Simulation summary

crystal, symmetry, system, theory, density of states within about 0.2 eV of the Fermi energy [states/eV per atom]
AgZr2, #139, "(001) slab, 17.9 Å thick film", PBEsol, 1.054